Computed values

Formula; Space group; experiment; Theory; Result
monoclinic C12H14Cl2I4N2Pb; P21/c, no. 14; -; r²SCAN+rVV10; "in-plane electron mass 0.35 m_0; electron density-of-states effective mass 0.96 m_0; N_c at room temperature 2.4e+19 cm^-3; energy separation between the two lowest conduction bands 0.34 eV; valence-band hole effective mass 0.76 m_0; effective mass of holes within the layers 0.51 m_0"
cubic Laves phase Ir2Y; -; -; r²SCAN; "400–700 nm absorption cross section per volume of a sphere in water in the small-particle limit 10 μm²/μm³; 700–1350 nm absorption cross section per volume of a sphere in water in the small-particle limit 3.1 μm²/μm³"
KTlHfTe3; P21/m; -; r²SCAN+rVV10; "Hf-site V_zz -6.13 ×10²¹ V/m²; electric field gradient asymmetry η at the hafnium nucleus 0.08; absolute value of eQV_zz/h at the hafnium nucleus 499 MHz; position of the highest-frequency peak in the hafnium NQR spectrum 107 MHz"
SrZn2Al5; Immm; -; r²SCAN; "intraband plasma frequency 4.35 eV; root-mean-square Fermi velocity 7.92 ×10⁵ m/s; ρ_0λ product 22.2 ×10⁻¹⁶ Ω m²; ω_p,min 3.05 eV; plasma frequency along the direction where it is highest 5.76 eV; best-axis ρλ 13.2 ×10⁻¹⁶ Ω m²"
tetragonal Ag3BaSi; I4mm, no. 107; -; r²SCAN; "bare Drude plasma energy 3.43 eV; smallest eigenvalue of the unscreened plasma frequency tensor 3.22 eV; lowest plasmon excitation energy 10.04 eV; plasmonic FOM (−Re ε/Im ε) at 633 nm 0.05; fraction of incident sunlight absorbed by an opaque specimen 46 %; luminous transmittance T_lum for a 10 nm thin film 24 %"
MgCuAl3; P21/m; -; r²SCAN; "Mg-site V_zz 0.38 ×10²¹ V/m²; electric field gradient asymmetry η at the magnesium nucleus 0.97; absolute value of eQV_zz/h at the magnesium nucleus 1.81 MHz; position of the highest-frequency peak in the magnesium NQR spectrum 0.480 MHz; Cu-site V_zz 1.67 ×10²¹ V/m²; electric field gradient asymmetry η at the copper nucleus 0.98"
orthorhombic Ga3MgLa; Cmcm, no. 63; -; r²SCAN; "shear elastic modulus 38.1 GPa; elastic modulus 95.4 GPa; Poisson ratio 0.25; volumetric mass density 5.49 g/cm^3; bulk modulus B 63.2 GPa; elastic anisotropy index Aᵁ 0.76"
orthorhombic Pb2Cs3I3Br4; Immm, no. 71; -; HSE06; calculated bandgap 2.38 eV
tetragonal Ga3Co4Ge; P4/mmm, no. 123; -; r²SCAN; "n(Co 3d) per atom summed over filled states 8.0; occupied Co 3d band center relative to the Fermi level -1.88 eV; n(Ga 4s) per atom summed over filled states 1.0; occupied Ga 4s band center relative to the Fermi level -7.83 eV; n(Ga 4p) per atom summed over filled states 2.4; occupied Ga 4p band center relative to the Fermi level -4.68 eV"
hexagonal Pb3Pt2NiY3; P-62m, no. 189; -; r²SCAN; "lightness (L*) 77; CIELAB a* (+ red, − green) 1; b* 0.00; C* 1"
trigonal Ag2NaCs3H6; P-3m1, no. 164; -; HSE06; calculated bandgap 2.82 eV
trigonal Ga2Bi2Rb2O7; P-3m1, no. 164; -; r²SCAN; "absolute value of eQV_zz/h at the bismuth nucleus 547 MHz; position of the highest-frequency peak in the bismuth NQR spectrum 91.2 MHz; Ga-site V_zz 0.59 ×10²¹ V/m²; electric field gradient asymmetry η at the gallium nucleus 0.00; absolute value of eQV_zz/h at the gallium nucleus 2.43 MHz; position of the highest-frequency peak in the gallium NQR spectrum 1.21 MHz"
Ca4Au5Ga3; Cm; -; r²SCAN; formation energy from the elements -0.77 eV atom⁻¹
orthorhombic Sn6NiTm2; Cmmm, no. 65; -; r²SCAN; "Tm 5d PDOS at E_F (states/eV/Tm atom) 0.44; Ni 3d PDOS at E_F (states/eV/Ni atom) 0.24; Sn 5s PDOS at E_F (states/eV/Sn atom) 0.033; Sn 5p PDOS at E_F (states/eV/Sn atom) 0.23"
tetragonal SnPd9Sb2; P4/mmm, no. 123; -; r²SCAN; "n(Pd 4d) per atom summed over filled states 9.4; occupied Pd 4d band center relative to the Fermi level -3.16 eV; n(Sn 5s) per atom summed over filled states 1.4; occupied Sn 5s band center relative to the Fermi level -8.03 eV; n(Sn 5p) per atom summed over filled states 2.4; occupied Sn 5p band center relative to the Fermi level -4.59 eV"
monoclinic RhTa2Te6; C2/m, no. 12; -; r²SCAN+rVV10; "lightness (L*) 68; CIELAB a* (+ red, − green) 2; b* 2; C* 2"
orthorhombic AlMnP; Pnma, no. 62; -; r²SCAN; "lightness (L*) 78; CIELAB a* (+ red, − green) 0.00; b* 2; C* 2"
monoclinic NH4NaPO3F·H2O; Pc, no. 7; -; r²SCAN+rVV10; "electron effective mass at 8° from the a axis 0.52 m_0; electron m* at 8° relative to the a–b plane normal 0.53 m_0; electron effective mass along b 0.54 m_0"
orthorhombic CeCsCl4; Cmcm, no. 63; -; r²SCAN+U; chlorine 3p band centre (filled states only, valence band top at zero) -2.76 eV
Cr4GaGeC2; P-6m2; -; r²SCAN; "logarithmic derivative of the magnetic moment with respect to volume 1.68; bulk modulus B 124 GPa"
Sr8Pd2Ga; Cm; -; r²SCAN; volume per atom 39.9 Å^3/atom
orthorhombic ordered Ta0.5Nb0.5Ga; Pmc21, no. 26; -; r²SCAN; "imaginary part of the interband dielectric function at 3 eV 15; imaginary part of the interband dielectric function at 5 eV 8.1"
ZnTeO3; P21/c; ZnTeO3 (amorphous): formation enthalpy -689.6 kJ/mol; r²SCAN; formation energy from the elements -1.29 eV atom⁻¹
hexagonal In4Pt3Sr2; P-62m, no. 189; -; r²SCAN; "single-crystal elastic constant C11 115 GPa; single-crystal elastic constant C12 64.4 GPa; single-crystal elastic constant C13 64.5 GPa; single-crystal elastic constant C33 98.1 GPa; single-crystal elastic constant C44 26.5 GPa"
Cs4H2BrCl; P2/m; -; r²SCAN+rVV10; formation energy from the elements -1.21 eV atom⁻¹
orthorhombic PdBiAgSe3; P212121, no. 19; -; r²SCAN+rVV10; "n(Ag 4d) per atom summed over filled states 9.8; silver 4d band centre (filled states only, valence band top at zero) -3.75 eV; n(Bi 6s) per atom summed over filled states 1.9; bismuth 6s band centre (filled states only, valence band top at zero) -10.48 eV; n(Bi 6p) per atom summed over filled states 2.4; n(Pd 4d) per atom summed over filled states 9.0"
monoclinic Cd4SiSe6; Cc, no. 9; -; r²SCAN+rVV10; "Bader partial charge averaged over Cd sites 0.84 e; Bader partial charge averaged over Si sites 2.30 e; Bader partial charge averaged over Se sites -0.94 e"
Ra6Po5; C2/m; -; r²SCAN+rVV10; "average QTAIM atomic volume of Ra 41.0 Å^3; average QTAIM atomic volume of Po 63.8 Å^3"
tetragonal Mg2YLa5; I4/mmm, no. 139; -; r²SCAN; "lightness (L*) 85; CIELAB a* (+ red, − green) 1; b* 0.00; C* 1"
tetragonal Mo2WO6; P42/mnm, no. 136; -; r²SCAN; average molybdenum spin moment with its induced spin polarisation included 2.65 μB
monoclinic InBiK2O4; P2/m, no. 10; -; r²SCAN shifted to the HSE06 gap with spin–orbit coupling; "index of refraction at 589 nm for light polarized perpendicular to the ab-plane 2.12; refractive index along the b axis at 589 nm 2.25; refractive index n_a at 589 nm 2.32"
ZrSeCl; Pmmn; -; r²SCAN+rVV10; "intraband plasma frequency 3.87 eV; root-mean-square Fermi velocity 5.63 ×10⁵ m/s; ρ_0λ product 19.8 ×10⁻¹⁶ Ω m²; ω_p,min 0.89 eV; plasma frequency along the direction where it is highest 5.85 eV; best-axis ρλ 9.40 ×10⁻¹⁶ Ω m²"